Simulation summary

| compound | system | method | remark | result |
|---|---|---|---|---|
| melt-quenched amorphous InGaZnO₄ (quench rate 270 K/ps) | O atom (bonded to 1 Ga and 2 Zn; 3.10 Å from the defect) at an O vacancy holding one H (charge +1; as H on metal; the missing O was bonded to 2 In and 2 Zn; nearest metals Zn at 2.0 Å, Zn at 2.0 Å, In at 2.1 Å, Zn at 3.2 Å and Ga at 3.3 Å) | r²SCAN | not checked against measurements; a learned potential made the glass; includes a lasting rearrangement of the glass; without the cell's charged background, about 0.2 eV higher per unit of positive charge; with the core hole its sign may differ | O 1s binding energy shift in the initial-state approximation, relative to the O mean in the pristine film -0.46 eV; initial-state O 1s core-level shift (CLS) from the same atom's binding energy in the pristine structure 0.04 eV |
| a-In–Ga–Zn–O with cation ratio In:Ga:Zn = 1:3:2 | O atom (bonded to 2 In and 1 Ga; 3.38 Å from the defect) at interstitial H (charge +1; as a hydroxyl; nearest metals Ga at 2.5 Å, Ga at 2.6 Å, In at 2.9 Å, In at 3.3 Å and Zn at 3.5 Å) | r²SCAN | not checked against measurements; a learned potential made the glass; without the cell's charged background, about 0.2 eV higher per unit of positive charge; with the core hole its sign may differ | O 1s binding energy shift in the initial-state approximation, relative to the O mean in the pristine film -0.04 eV; initial-state O 1s core-level shift (CLS) from the same atom's binding energy in the pristine structure -0.02 eV |
| amorphous In-Ga-Zn oxide (In:Ga:Zn = 3:1:2) | O atom (bonded to 2 In, 1 Ga and 1 Zn; 2.86 Å from the defect) at an O vacancy holding two H (charge 0; as two H on metals; the missing O was bonded to 2 In and 1 Ga; nearest metals In at 1.8 Å, Ga at 2.1 Å, In at 2.4 Å, Ga at 3.1 Å and Zn at 3.4 Å) | r²SCAN | not checked against measurements; a learned potential made the glass; includes a lasting rearrangement of the glass; with the core hole its sign may differ | O 1s binding energy shift in the initial-state approximation, relative to the O mean in the pristine film -0.25 eV; initial-state O 1s core-level shift (CLS) from the same atom's binding energy in the pristine structure 0.03 eV |
| amorphous In-Zn oxide (In:Zn = 1:2) | O atom (bonded to 1 In and 3 Zn; 2.97 Å from the defect) at an O vacancy (charge +2; the missing O was bonded to 1 In and 3 Zn; nearest metals In at 2.3 Å, Zn at 2.4 Å, Zn at 2.5 Å, Zn at 2.7 Å and Zn at 3.3 Å) | r²SCAN | not checked against measurements; a learned potential made the glass; without the cell's charged background, about 0.2 eV higher per unit of positive charge; with the core hole its sign may differ | O 1s binding energy shift in the initial-state approximation, relative to the O mean in the pristine film 0.23 eV; initial-state O 1s core-level shift (CLS) from the same atom's binding energy in the pristine structure 0.01 eV |
| amorphous In-Ga oxide (In:Ga = 1:1) | O atom (bonded to 1 In and 2 Ga; to 2 In without the defect; 2.24 Å from the defect) at interstitial H (charge -1; as H on metal; nearest metals In at 1.7 Å, In at 2.0 Å, Ga at 3.2 Å, Ga at 3.5 Å and In at 3.5 Å) | r²SCAN | not checked against measurements; a learned potential made the glass; usually not the lowest form at this charge; includes a lasting rearrangement of the glass; without the cell's charged background, about 0.2 eV higher per unit of positive charge; with the core hole its sign may differ | O 1s binding energy shift in the initial-state approximation, relative to the O mean in the pristine film -0.89 eV; initial-state O 1s core-level shift (CLS) from the same atom's binding energy in the pristine structure 0.21 eV |
| a-In–Ga–Zn–O with cation ratio In:Ga:Zn = 2:1:1 | O atom (bonded to 2 In, 1 Ga and 1 Zn; 2.75 Å from the defect) at interstitial H (charge +1; as a hydroxyl; nearest metals In at 2.6 Å, Ga at 2.6 Å, In at 2.7 Å, Ga at 2.8 Å and In at 2.8 Å) | r²SCAN | not checked against measurements; a learned potential made the glass; without the cell's charged background, about 0.2 eV higher per unit of positive charge; with the core hole its sign may differ | O 1s binding energy shift in the initial-state approximation, relative to the O mean in the pristine film -0.06 eV; initial-state O 1s core-level shift (CLS) from the same atom's binding energy in the pristine structure -0.03 eV |
| amorphous In-Ga-Zn oxide (In:Ga:Zn = 4:1:1) | O atom (bonded to 2 In and 1 Ga; 3.27 Å from the defect) at an O vacancy holding one H (charge +1; as H on metal; the missing O was bonded to 3 In and 1 Ga; nearest metals In at 2.2 Å, In at 2.3 Å, Zn at 2.8 Å, In at 2.8 Å and Ga at 3.3 Å) | r²SCAN | not checked against measurements; a learned potential made the glass; without the cell's charged background, about 0.2 eV higher per unit of positive charge; with the core hole its sign may differ | O 1s binding energy shift in the initial-state approximation, relative to the O mean in the pristine film -0.02 eV; initial-state O 1s core-level shift (CLS) from the same atom's binding energy in the pristine structure -0.25 eV |
| amorphous Ga-Zn oxide (Ga:Zn = 5:1) | O atom (bonded to 3 Ga; 3.48 Å from the defect) at interstitial H (charge -1; as a hydroxyl; nearest metals Zn at 2.4 Å, Ga at 2.4 Å, Ga at 2.9 Å, Ga at 3.1 Å and Ga at 3.6 Å) | r²SCAN | not checked against measurements; a learned potential made the glass; metals trap two of the electrons, and in HSE06 such forms are almost never as stable as charge +1; includes a lasting rearrangement of the glass; without the cell's charged background, about 0.2 eV higher per unit of positive charge; with the core hole its sign may differ | O 1s binding energy shift in the initial-state approximation, relative to the O mean in the pristine film 0.59 eV; initial-state O 1s core-level shift (CLS) from the same atom's binding energy in the pristine structure 0.02 eV |
| amorphous-phase Ga₂O₃ | O atom (bonded to 3 Ga; 2.41 Å from the defect) at an O vacancy holding two H (charge +2; as one H on metal and a hydroxyl; the missing O was bonded to 4 Ga; nearest metals Ga at 1.8 Å, Ga at 2.1 Å, Ga at 2.2 Å, Ga at 2.4 Å and Ga at 3.3 Å) | r²SCAN | not checked against measurements; a learned potential made the glass; without the cell's charged background, about 0.2 eV higher per unit of positive charge; with the core hole its sign may differ | O 1s binding energy shift in the initial-state approximation, relative to the O mean in the pristine film 0.87 eV; initial-state O 1s core-level shift (CLS) from the same atom's binding energy in the pristine structure 0.55 eV |
| a-In–Ga–Zn–O with cation ratio In:Ga:Zn = 1:1:4 | O atom (neighbours Zn at 1.98 Å (which has 4 O), Zn at 1.99 Å (4 O), In at 2.19 Å (5 O), In at 2.40 Å (6 O); 2.53 Å from the defect) at interstitial H (charge -1; as H on metal; nearest metals In at 1.8 Å, In at 2.0 Å, Zn at 3.0 Å, Zn at 3.0 Å and Zn at 3.2 Å) | r²SCAN | not checked against measurements; a learned potential made the glass; usually not the lowest form at this charge; includes a lasting rearrangement of the glass; without the cell's charged background, about 0.2 eV higher per unit of positive charge; with the core hole its sign may differ | O 1s binding energy shift in the initial-state approximation, relative to the O mean in the pristine film -0.46 eV; initial-state O 1s core-level shift (CLS) from the same atom's binding energy in the pristine structure -0.60 eV |
| indium gallium oxide (amorphous, 1 In per 2 Ga) | O atom (bonded to 1 In and 3 Ga; 2.56 Å from the defect) at an O vacancy holding one H (charge +1; as H on metal; the missing O was bonded to 2 In and 2 Ga; nearest metals Ga at 1.8 Å, Ga at 2.2 Å, In at 2.3 Å, In at 2.7 Å and Ga at 3.5 Å) | r²SCAN | not checked against measurements; a learned potential made the glass; includes a lasting rearrangement of the glass; without the cell's charged background, about 0.2 eV higher per unit of positive charge; with the core hole its sign may differ | O 1s binding energy shift in the initial-state approximation, relative to the O mean in the pristine film 0.62 eV; initial-state O 1s core-level shift (CLS) from the same atom's binding energy in the pristine structure 0.44 eV |
| indium zinc oxide (amorphous, 1 In per 1 Zn) | interstitial H (charge -1) | r²SCAN | not checked against measurements; a learned potential made the glass; without the cell's charged background, about 0.2 eV higher per unit of positive charge; with the core hole its sign may differ; some sites may ionize in a larger cell; some sites include a lasting rearrangement of the glass; most sites probably have a lower form | O 1s core-level shift ΔEB in the initial-state approximation, averaged over all O within 4 Å of the defect and referenced to those atoms without the defect (mean value for 16 sites) -0.08 eV; ΔBE(O 1s) (initial state, with defect minus without for the same atoms, mean over O at r ≤ 4 Å from the defect, min over 16 sites) -0.20 eV; maximum over 16 defect sites of the mean initial-state O 1s core-level binding-energy shift of O atoms within 4 Å of the defect, relative to the same atoms without the defect 0.03 eV |
| gallium zinc oxide (amorphous, 2 Ga per 1 Zn) | O atom (bonded to 2 Ga and 1 Zn; 3.46 Å from the defect) at an O vacancy (charge 0; the missing O was bonded to 3 Ga; nearest metals Ga at 1.4 Å, Ga at 1.6 Å, Ga at 2.3 Å, Zn at 3.2 Å and Ga at 3.3 Å) | r²SCAN | not checked against measurements; a learned potential made the glass; with the core hole its sign may differ | O 1s binding energy shift in the initial-state approximation, relative to the O mean in the pristine film -0.11 eV; initial-state O 1s core-level shift (CLS) from the same atom's binding energy in the pristine structure -0.03 eV |
| indium zinc oxide (amorphous, 1 In per 3 Zn) | O atom (bonded to 4 Zn; 3.52 Å from the defect) at interstitial H (charge -1; as a hydroxyl; nearest metals Zn at 2.2 Å, Zn at 2.4 Å, Zn at 2.4 Å, Zn at 2.4 Å and Zn at 2.4 Å) | r²SCAN | not checked against measurements; a learned potential made the glass; it may ionize in a larger cell; metals trap two of the electrons, and in HSE06 such forms are almost never as stable as charge +1; without the cell's charged background, about 0.2 eV higher per unit of positive charge; with the core hole its sign may differ | O 1s binding energy shift in the initial-state approximation, relative to the O mean in the pristine film 0.28 eV; initial-state O 1s core-level shift (CLS) from the same atom's binding energy in the pristine structure -0.09 eV |
| a-In–Ga–Zn–O with cation ratio In:Ga:Zn = 1:4:1 | O atom (bonded to 4 Ga; 3.47 Å from the defect) at an O vacancy holding two H (charge +2; as one H on metal and a hydroxyl; the missing O was bonded to 3 Ga; nearest metals Ga at 1.8 Å, Ga at 2.4 Å, Ga at 2.8 Å, Ga at 2.9 Å and Ga at 3.1 Å) | r²SCAN | not checked against measurements; a learned potential made the glass; without the cell's charged background, about 0.2 eV higher per unit of positive charge; with the core hole its sign may differ | O 1s binding energy shift in the initial-state approximation, relative to the O mean in the pristine film -0.21 eV; initial-state O 1s core-level shift (CLS) from the same atom's binding energy in the pristine structure 0.14 eV |
| indium gallium oxide (amorphous, 1 In per 5 Ga) | O atom (bonded to 3 Ga; 3.87 Å from the defect) at an O vacancy (charge +2; the missing O was bonded to 3 Ga; nearest metals Ga at 2.1 Å, Ga at 2.6 Å, Ga at 2.7 Å, Ga at 3.1 Å and Ga at 3.4 Å) | r²SCAN | not checked against measurements; a learned potential made the glass; includes a lasting rearrangement of the glass; without the cell's charged background, about 0.2 eV higher per unit of positive charge; with the core hole its sign may differ | O 1s binding energy shift in the initial-state approximation, relative to the O mean in the pristine film 0.35 eV; initial-state O 1s core-level shift (CLS) from the same atom's binding energy in the pristine structure 0.48 eV |
| indium zinc oxide (amorphous, 1 In per 5 Zn) | O atom (bonded to 2 In and 2 Zn; 3.37 Å from the defect) at an O vacancy holding two H (charge +2; as one H on metal and a hydroxyl; the missing O was bonded to 3 In; nearest metals In at 2.1 Å, In at 2.2 Å, In at 2.9 Å, Zn at 3.5 Å and In at 3.6 Å) | r²SCAN | not checked against measurements; a learned potential made the glass; without the cell's charged background, about 0.2 eV higher per unit of positive charge; with the core hole its sign may differ | O 1s binding energy shift in the initial-state approximation, relative to the O mean in the pristine film 0.54 eV; initial-state O 1s core-level shift (CLS) from the same atom's binding energy in the pristine structure 0.20 eV |
| a-In–Ga–Zn–O with cation ratio In:Ga:Zn = 1:3:6 | O atom (bonded to 2 In and 2 Zn; 3.97 Å from the defect) at an O vacancy (charge 0; the missing O was bonded to 1 Ga and 3 Zn; nearest metals Zn at 1.5 Å, Ga at 1.5 Å, Zn at 2.0 Å, Zn at 2.3 Å and Zn at 3.4 Å) | r²SCAN | not checked against measurements; a learned potential made the glass; with the core hole its sign may differ | O 1s binding energy shift in the initial-state approximation, relative to the O mean in the pristine film -0.12 eV; initial-state O 1s core-level shift (CLS) from the same atom's binding energy in the pristine structure -0.04 eV |
| a-In–Ga–Zn–O with cation ratio In:Ga:Zn = 5:1:3 | O atom (neighbours In at 2.13 Å (which has 5 O), In at 2.14 Å (5 O), In at 2.21 Å (6 O), In at 2.24 Å (6 O); 3.0 Å from the defect) at interstitial H (charge -1; as H on metal; nearest metals In at 2.0 Å, In at 2.0 Å, Zn at 2.4 Å, Zn at 2.8 Å and In at 3.6 Å) | r²SCAN | not checked against measurements; a learned potential made the glass; usually not the lowest form at this charge; without the cell's charged background, about 0.2 eV higher per unit of positive charge; with the core hole its sign may differ | O 1s binding energy shift in the initial-state approximation, relative to the O mean in the pristine film 0.15 eV; initial-state O 1s core-level shift (CLS) from the same atom's binding energy in the pristine structure 0.34 eV |
| amorphous In-Zn oxide (In:Zn = 2:1) | O atom (bonded to 3 In and 1 Zn; 3.61 Å from the defect) at interstitial H (charge -1; as a hydroxyl; nearest metals Zn at 2.2 Å, In at 2.6 Å, Zn at 2.9 Å, In at 3.1 Å and In at 3.1 Å) | r²SCAN | not checked against measurements; a learned potential made the glass; the structure isn't a minimum in HSE06; it may ionize in a larger cell; metals trap two of the electrons, and in HSE06 such forms are almost never as stable as charge +1; includes a lasting rearrangement of the glass; without the cell's charged background, about 0.2 eV higher per unit of positive charge; with the core hole its sign may differ | O 1s binding energy shift in the initial-state approximation, relative to the O mean in the pristine film 0.59 eV; initial-state O 1s core-level shift (CLS) from the same atom's binding energy in the pristine structure 0.04 eV |
| a-In–Ga–Zn–O with cation ratio In:Ga:Zn = 5:1:6 | O atom (neighbours Ga at 1.83 Å (which has 4 O), In at 2.07 Å (5 O), In at 2.19 Å (6 O)), defect-free, melt-quenched sample 2 | r²SCAN | not checked against measurements; a learned potential made the glass | O 1s binding energy shift in the initial-state approximation, relative to the O mean in the pristine film -0.26 eV |